Calculated properties

crystal, space group, theory, result
B2 LaAg, -, DFT (r2SCAN), distance between the nearest lanthanum and silver atoms 3.31 Å
C₆H₉IS₃, "P1̄, No. 2", r2SCAN+rVV10, distance between the nearest carbon and hydrogen atoms 1.09 Å; shortest C–C distance 1.38 Å; distance between the nearest carbon and sulfur atoms 1.67 Å; distance between the nearest hydrogen and iodine atoms 2.87 Å
Cs₄PtH₆, "Im3̄m, No. 229", r2SCAN+rVV10, distance between the nearest platinum and hydrogen atoms 1.65 Å; distance between the nearest cesium and hydrogen atoms 3.17 Å
Sc₅Pt₂Au₂, "Cmce, No. 64", DFT (r2SCAN), shortest Pt–Pt distance 2.67 Å; distance between the nearest scandium and platinum atoms 2.69 Å; distance between the nearest scandium and gold atoms 2.79 Å
TmCo₃P₂, "Pmmn, No. 59", DFT (r2SCAN), distance between the nearest cobalt and phosphorus atoms 2.14 Å; distance between the nearest thulium and phosphorus atoms 2.76 Å
NaSrTlSn, "F4̄3m, No. 216", DFT (r2SCAN), distance between the nearest sodium and tin atoms 3.40 Å; distance between the nearest sodium and thallium atoms 3.40 Å; distance between the nearest strontium and thallium atoms 3.40 Å
Sc3MgZr2, P4/mmm, DFT (r2SCAN), distance between the nearest scandium and zirconium atoms 3.16 Å; distance between the nearest scandium and magnesium atoms 3.24 Å; shortest Sc–Sc distance 3.25 Å
CePdSbH, "P3m1, No. 156", DFT (r2SCAN), distance between the nearest palladium and hydrogen atoms 1.74 Å; distance between the nearest cerium and hydrogen atoms 2.64 Å; distance between the nearest palladium and antimony atoms 2.66 Å
Hf2Nb2In, I4/mmm, DFT (r2SCAN), shortest Nb–Nb distance 2.86 Å; distance between the nearest hafnium and niobium atoms 2.95 Å; distance between the nearest hafnium and indium atoms 3.07 Å
Sc₄Cu₂AuZn, "R3̄m, No. 166", DFT (r2SCAN), distance between the nearest scandium and copper atoms 2.76 Å; distance between the nearest scandium and zinc atoms 2.85 Å; distance between the nearest scandium and gold atoms 2.86 Å
La₃Ge₅, "Fdd2, No. 43", DFT (r2SCAN), shortest Ge–Ge distance 2.50 Å; distance between the nearest lanthanum and germanium atoms 3.14 Å
Bi₆MgNb₃O₁₈, "P1, No. 1", DFT (r2SCAN), distance between the nearest niobium and oxygen atoms 1.82 Å; distance between the nearest magnesium and oxygen atoms 1.98 Å; distance between the nearest bismuth and oxygen atoms 2.12 Å